DFT results

formula  case  method  remark  result
diamond (carbon)  substitutional F (FC), defects of charge +1 at 1 × 10²⁰ cm⁻³, no scattering by free electrons or holes  r2SCAN + T-matrix and Boltzmann transport  this method missed its lab check on dopants that give free carriers  average phonon-defect scattering rate at 4 THz due to the mass difference only 0.015 ns⁻¹; average phonon-defect scattering rate at 6 THz due to the mass difference only 0.082 ns⁻¹; average phonon-defect scattering rate at 8 THz due to the mass difference only 0.30 ns⁻¹; average phonon-defect scattering rate at 12 THz due to the mass difference only 2.3 ns⁻¹; average phonon-defect scattering rate at 16 THz due to the mass difference only 16 ns⁻¹; average phonon-defect scattering rate at 24 THz due to the mass difference only 26 ns⁻¹
a-InGaO (In:Ga = 1:2)  O atom (bonded to 1 In and 3 Ga; 3.25 Å from the defect) at interstitial H (charge +1; as a hydroxyl; nearest metals Ga at 2.3 Å, In at 2.5 Å, In at 2.5 Å, Ga at 2.7 Å and Ga at 2.9 Å)  r²SCAN  such values missed their lab check; a learned potential made the glass  C_Q(¹⁷O) 2.41 MHz; asymmetry η_Q of the quadrupole coupling tensor 0.79
an isolated pair of neutral Mn and Ir atoms  lowest electronic state found, relative to the separate atoms  scalar-relativistic r2SCAN  not checked against measurements  interaction potential at an internuclear distance of 0.7 Å 710.4 eV; interaction potential at an internuclear distance of 0.8 Å 399.1 eV; interaction potential at an internuclear distance of 0.9 Å 231.2 eV
alpha-aluminum oxide  O self-interstitial (Oᵢ), charge -1, spin 1/2, about C2 symmetry, nucleus: O with 4 Al at 1.82 to 1.99 Å, 2.16 Å from the atom with the most spin, mean of 2 alike  HSE06  this charge is never the stable one  ¹⁷O A-tensor eigenvalue of smallest magnitude -20.7 MHz; ¹⁷O principal hyperfine coupling constant (middle by magnitude) -20.7 MHz; largest-magnitude principal value of the ¹⁷O hyperfine tensor -41.6 MHz; core correction A_1c to the ¹⁷O Fermi-contact hyperfine coupling 5.17 MHz
CHCCH* → CHCC* + H* on Mo(111)  -  harmonic transition-state theory on RPBE//rev-vdW-DF2  -  log10 k_fwd (s⁻¹) at 200 °C 7.2; log10 k_fwd (s⁻¹) at 300 °C 8.3; log10 k_fwd (s⁻¹) at 400 °C 9.1; log10 k_b (s⁻¹ per site, unit coverages) at 300 °C 4.8
amorphous InGaZnO4  O atom (bonded to 3 Ga; 2.86 Å from the defect) at interstitial H (charge +1; as a hydroxyl; nearest metals Ga at 2.4 Å, Ga at 2.7 Å, Zn at 2.7 Å, Ga at 2.8 Å and Ga at 3.2 Å)  LAK on r2SCAN geometries  such values missed their lab check; a learned potential made the glass; includes a lasting rearrangement of the glass  C_Q(¹⁷O) 5.02 MHz
P21/c Hf₀.₅Zr₀.₅O₂ co-doped with 3.12% Ta on the cation sublattice and 1.56% N on the anion sublattice  fully relaxed, single Zr₁₆Hf₁₅TaO₆₃N SQS  HSE06  not checked against measurements  ε_∞ (mean) 4.46
m-hafnia  Sr-for-Hf substitution (SrHf), spin magnetic moments of 2 and 1 μB in charge states +2 and +1, respectively, metastable in charge state +2  HSE06  such energies were too low in their lab check  vertical PL energy, conduction band electron captured by the defect at q = +2 4.00 eV